First-principles data

1. bare (100) surface of TiN, ordered monolayer of the carboxylic acid C11H5F17O2 (R-COOH → RCOO* + ½ H2, R = 1H,1H,2H,2H-perfluorodecyl), 3.2 molecules/nm², 2 per cell: BEEF-vdW on rev-vdW-DF2 geometries (remark: this kind of calculation missed its lab check; such changes were mostly too negative) change in work function on coating 2.18 eV
2. EtCOOH adsorbed on hydroxylated monoclinic HfO2(-111), with 2.3 terminal OH and 2.3 bridging OH per nm², associative (non-dissociative) adsorption at 0.76 nm⁻²: r2SCAN+rVV10 (remark: not checked against measurements; at best metastable, as a reacted form is lower in r2SCAN+rVV10) adsorption energy (negative if bound) -1.69 eV
3. Ru(0001)-(1×1)-H with H in all fcc hollows, surface Ru atom (bonded to 3 H and 9 Ru; level with the surface's top heavy atom; one of 16 alike): r2SCAN+rVV10 bond length Ru-H 1.87 Å, shortest bond length Ru-Ru 2.62 Å, longest bond length Ru-Ru 2.70 Å
4. Cl-covered Si(001)-2×1, strained by −1.5% in its plane, reaction SiCl2(g) + Cl* → SiCl3* (insertion in a surface bond) at a surface Si atom, 2.29 nm² supercell: rev-vdW-DF2//r2SCAN+rVV10 (remark: not checked against measurements) activation barrier (from the adsorbed state) 0.41 eV, transition-state energy (relative to the separated reactants) 0.15 eV, reverse barrier 1.35 eV, overall barrier (largest rise from any state to a later one) 0.41 eV
5. monoclinic P21/c ZrO2 with 3.12% cation-site Mg doping and 1.56% of O sites vacant for charge compensation, epitaxial constraint: polar phase (111), biaxial strain +2%, orientation of lowest energy for this phase, 1 SQS, Zr31MgO63: DFT (PBEsol) (remark: not checked against measurements) energy relative to the polar Pca21 film -17.0 meV per formula unit
6. bare Mo(110) versus amorphous Si3N4 with 4.3 NH2 and 4.3 NH per nm², initial uptake of bis(acetylacetonato)dioxomolybdenum after the inhibitor (dimethylamino)trimethylsilane (100 Pa; a layer with a one-molecule gap in each cell wherever it stays), precursor at 10 Pa: transition-state theory on rev-vdW-DF2//r2SCAN+rVV10 (no better than guessing on published processes) (remark: this method missed its lab check on sticking probabilities; first steps on ideal surfaces, not a film's selectivity; one patch of a glass that a learned potential made; the slab has a lower form; this approach missed its lab check on selectivity; uptake on Mo(110) may be too high; uptake on Si3N4 may be too low) log10 of the uptake rate on Mo(110) over that on Si3N4 (150 °C) 3.0, log10 of the uptake rate on Mo(110) over that on Si3N4 (250 °C) 3.8, log10 of the uptake rate on Mo(110) over that on Si3N4 (350 °C) 4.2
7. gas-phase reaction e + MoOCl4 → MoOCl3 + Cl⁺ + 2e: PBE0-D3(BJ)//ωB97X-D3(BJ) (remark: not checked against measurements) thermochemical threshold energy at 0 K 15.02 eV
8. third intermediate in the aqueous cleavage of the Si-N bond of Si(NH2)2F-NHSiH3 (a cluster model of silicon nitride) by HF2⁻, 2 further explicit waters, etchant at 1 mol/L, associative path; at this point: adduct: B3LYP-D4/C-PCM Si-N distance (bond to the leaving group) 1.832 Å
9. monoclinic zirconia [P21/c], argon diffusing interstitially, path: the lowest for long-range travel within one plane, charge 0: r2SCAN meta-GGA (remark: a rival form or path lies close; not checked against measurements) migration barrier at a hydrostatic volume change of -1.5% 2.550 eV, migration barrier at a hydrostatic volume change of +1.5% 2.219 eV, migration barrier at +2% biaxial strain in the (001) plane 1.905 eV, migration barrier at -1% strain under uniaxial stress along [100] 2.467 eV, migration barrier at +1% strain under uniaxial stress along [100] 2.320 eV
10. amorphous Si3N4 film surface with NH2 and NH site densities of 4.3 and 4.3 nm⁻², respectively, reaction [C5HF6O2]* + HfCp(NMe2)3 → NMe2* + [C5HF6O2]Hf(C5H5)(NMe2)2 (HfCp(NMe2)3 = (cyclopentadienyl)tris(dimethylamido)hafnium) at a full inhibitor layer of hexafluoroacetylacetone (enol) (bound by Hhfac + NH2* → C5HO2F6* + NH3; 1.7 per nm²), surface cell area 1.16 nm²: optB88-vdW//r2SCAN+rVV10 (remark: not checked against measurements; a higher saddle may lie on the way; its edge-sharing tetrahedra may be unusually reactive; one patch of a glass that a learned potential made; the slab has a lower form) transition-state energy (relative to the separated reactants) 2.04 eV, activation barrier (from the adsorbed state) 2.96 eV
11. α-cristobalite SiO2(101) with 4.9 F per nm², recoil ejection of O from the surface, kick along the outward normal to the O atom, which has 2 O-Si bonds to the surface and lies 1.42 Å below the highest atom, 1.63 nm² cell at 0 K: r2SCAN molecular dynamics (remark: not checked against measurements) threshold recoil energy 11.6 eV, ratio of the threshold recoil energy to the frozen-atom removal energy 1.22
12. an isolated pair of neutral Sb and Hg atoms, lowest electronic state found, classical scattering by the repulsive part of the potential, by centre-of-mass energy: scalar-relativistic MP2 (remark: not checked against measurements) momentum-transfer cross section (at 100 eV) 5.84 Å², momentum-transfer cross section (at 300 eV) 3.90 Å²
13. InGaZnO4 (amorphous, quench rate = 270 K/ps), Zn atom (bonded to 3 O; to 4 O without the defect; 2.49 Å from the defect) at an O vacancy (charge 0; the missing O was bonded to 1 In, 1 Ga and 2 Zn; nearest metals Ga at 1.7 Å, In at 1.8 Å, Zn at 2.5 Å, Zn at 2.6 Å and Ga at 3.4 Å): LAK on r2SCAN geometries (remark: such values missed their lab check; a learned potential made the glass) quadrupole coupling C_Q of ⁶⁷Zn 48.3 MHz
14. hydroxylated α-Al2O3(0001) slab carrying 15.3 bridging OH groups per square nanometer of surface, F atom (in F4P; bonded to P; F-P 1.59 Å; one of 2 alike) of reacted PF5 (split into F4HOP (with OH from the slab, with no bond to the surface) and F (on Al)), adsorbate coverage of 0.73 per nm²: PBEsol ΔSCF on r2SCAN+rVV10 geometries (remark: its lab check passed, but had no case like this; other products may be lower) core-level F 1s binding energy (from the vacuum level of the adsorbate-free surface, calibrated to one measured line) 691.44 eV
15. Mn segregated to the Σ3 (112)[1-10] coherent twin STGB in body-centred cubic Mo, substituted for Mo, areal solute concentration 1.37 atoms/nm²: PBEsol + Landauer transport (remark: the same calculation in r2SCAN missed its lab check on pure metals' clean boundaries; the functionals differ widely on the added resistance; what a magnetic solute adds depends strongly on the functional; the functionals differ on the solute's moment; may not be converged) specific resistance added to the clean boundary's 0.030 fΩ m², specific resistance 0.679 fΩ m², mean electron reflection probability 45.7 %, Landauer conductance per area 0.6735 ×10¹⁵ S/m²
16. 2H-MoS2 [P63/mmc], B on Mo's site: DD-RSH-CAM (remark: this method missed its lab check) highest stable charge 0.00 e, lowest stable charge -2 e